Simulation summary

## ScAlTiO5 (P-1)
r2SCAN meta-GGA results
mean atomic volume: 10.4 Å^3/atom

## FeBe3 (Pm-3m)
r2SCAN meta-GGA results
mean atomic volume: 8.5 Å^3/atom

## ZrSnGe (Fdd2)
r2SCAN meta-GGA results
mean atomic volume: 20.5 Å^3/atom

## WSiC2 (P6_3/mmc)
r2SCAN meta-GGA results
elastic shear modulus: 285.6 GPa
Young's modulus: 668 GPa

## Sr2Mg3O5 (C2/m)
r2SCAN meta-GGA results
computed VBM–CBM gap: 4.37 eV

## D1a WNi4(101), treated as non-magnetic
r2SCAN meta-GGA results
γ_surf: 3.10 J m-2

## MgSb2S4 (Pbam)
HSE06, with r2SCAN's spin-orbit correction results
computed band gap Eg in the photovoltaic cell: 1.87 eV

## SbTeI (C2/m)
G0W0 with spin-orbit coupling results
computed VBM–CBM gap: 1.29 eV
expt.: SbTeI (phase not stated): optical gap 1.25 eV (along c, light polarised E parallel to c)

## Sc2Ta2N (P4/nmm)
r2SCAN meta-GGA results
mean atomic volume: 16.4 Å^3/atom

## ZrVSbO7 (Cc)
r2SCAN+rVV10 results
mean atomic volume: 13.5 Å^3/atom

## Li3Be2(PO4)F4 (R3)
r2SCAN meta-GGA results
elastic shear modulus: 34 GPa
Young's modulus: 88 GPa

## Ba5NiO2 (C2/m)
r2SCAN meta-GGA results
net spin moment: 0.00 μ_B/atom

## CuSe (P21/c)
r2SCAN+rVV10 results
incompressibility: 57 GPa

## Ac2O2Se (Pnma)
r2SCAN+rVV10 results
E_form: -3.35 eV atom⁻¹

## In2SbTe5 (P1)
r2SCAN+rVV10 results
mean atomic volume: 35.4 Å^3/atom

## NaLiRuNbO6 (Pc)
r2SCAN meta-GGA results
mean atomic volume: 10.8 Å^3/atom